hexagonal B4LiMn (space group P6/mmm, no. 191); PBE; density ρ 3.49 g/cc; energy relative to competing phases 110 meV/atom; atomization energy per atom 5.30 eV atom⁻¹; N(E_F) 0.21 per eV per atom